DFT results

Within r²SCAN+rVV10, a loss peak (mostly the Si-H stretch of SiH bonded to three Si) in the infrared difference spectrum (after less before, reacting groups only, field normal to the surface, 20 cm-1 line width) of the step SiH3Cl(g) → SiH3* + Cl* (at two bonded surface atoms (bare Si and bare Si)) on otherwise H-passivated (110) surface of Si (simulation cell of 1.3 nm²) (remark: the product may have lower forms) is found to have a harmonic wavenumber of 2149 cm^-1.

Within r²SCAN+rVV10, a gain peak (mostly the antisymmetric C-H stretch of CH3 bonded to Si) in the infrared difference spectrum (after less before, reacting groups only, field normal to the surface, 20 cm-1 line width) of the step O-H* + SiMe2(NMe2)2 → O-SiMe2(NMe2)* + HNMe2 on alpha-cristobalite SiO2 (101) surface carrying 4.9 × 10¹⁴ single silanols/cm² (simulation cell of 1.6 nm²) (remark: such values missed their lab check in r2SCAN+rVV10; the product may have lower forms) is found to have a harmonic wavenumber of 3101 cm^-1.